First-principles data

We ran PBEsol on CaMgSn2O6 (R3) and found that its energy of mixing from CaSnO3 and MgSnO3 in the R-3 structure is 11.93 meV/atom.